Computed values

[r²SCAN] Hf₃Mn₂In (P4/mmm): distance between the nearest hafnium and manganese atoms = 2.67 Å, distance between the nearest hafnium and indium atoms = 3.08 Å
[r²SCAN] Ti3AuIn2 (P4/mmm): distance between the nearest titanium and gold atoms = 2.84 Å, distance between nearest indium atoms = 2.97 Å, distance between nearest titanium atoms = 2.97 Å
[r²SCAN] MgZn₁₃ (Fm-3c): distance between nearest zinc atoms = 2.51 Å, distance between the nearest magnesium and zinc atoms = 3.49 Å
[r²SCAN] LiMgPd2In2 (P-3m1): distance between the nearest palladium and indium atoms = 2.78 Å, distance between the nearest lithium and magnesium atoms = 2.81 Å
[r2SCAN+rVV10] Ag₂Sc₂USe₆ (C2/m): distance between the nearest silver and selenium atoms = 2.66 Å, distance between the nearest scandium and selenium atoms = 2.71 Å, distance between the nearest uranium and selenium atoms = 2.85 Å
[r²SCAN] BaAg₂GaS₄ (I222): distance between the nearest gallium and sulfur atoms = 2.28 Å, distance between the nearest silver and sulfur atoms = 2.47 Å, distance between the nearest barium and sulfur atoms = 3.22 Å
[r²SCAN] IrPdSi₂ (Pmc2₁): distance between the nearest iridium and silicon atoms = 2.40 Å, distance between the nearest palladium and silicon atoms = 2.44 Å
[r²SCAN] Au₅Zn₂In (Cmmm): distance between the nearest gold and zinc atoms = 2.61 Å, distance between the nearest gold and indium atoms = 2.85 Å
[r2SCAN+U+rVV10] CsTiSnCl₆ (C2): distance between the nearest titanium and chlorine atoms = 2.39 Å, distance between the nearest tin and chlorine atoms = 2.65 Å, distance between the nearest cesium and chlorine atoms = 3.38 Å
[r²SCAN] Ca₃Mg₂Rh (C2/c): distance between the nearest calcium and rhodium atoms = 2.73 Å, distance between the nearest magnesium and rhodium atoms = 2.79 Å
[r²SCAN] ScIrF6 (R-3): distance between the nearest iridium and fluorine atoms = 2.00 Å, distance between the nearest scandium and fluorine atoms = 2.02 Å
[r²SCAN] Zr₅Ni₂Ir (I4/mcm): distance between nearest nickel atoms = 2.37 Å, distance between the nearest zirconium and nickel atoms = 2.57 Å, distance between the nearest zirconium and iridium atoms = 2.80 Å
[r2SCAN+rVV10] C₁₈H₂₂N₄O₆ (P-1): distance between the nearest hydrogen and nitrogen atoms = 1.02 Å, distance between the nearest hydrogen and oxygen atoms = 1.03 Å, distance between the nearest carbon and hydrogen atoms = 1.08 Å, distance between the nearest carbon and oxygen atoms = 1.22 Å, distance between the nearest carbon and nitrogen atoms = 1.33 Å, distance between nearest carbon atoms = 1.39 Å
[r2SCAN+U+rVV10] NaTl₂MnBr₆ (P-1): distance between the nearest manganese and bromine atoms = 2.47 Å, distance between the nearest sodium and bromine atoms = 2.86 Å, distance between the nearest thallium and bromine atoms = 3.25 Å
[r2SCAN+U] CsNp(AsO₄)₂ (P-3): distance between the nearest arsenic and oxygen atoms = 1.63 Å, distance between the nearest neptunium and oxygen atoms = 2.14 Å, distance between the nearest cesium and oxygen atoms = 3.25 Å
[r2SCAN+rVV10] Ba₂CdTe₃ (Pnma): distance between the nearest cadmium and tellurium atoms = 2.81 Å, distance between the nearest barium and tellurium atoms = 3.44 Å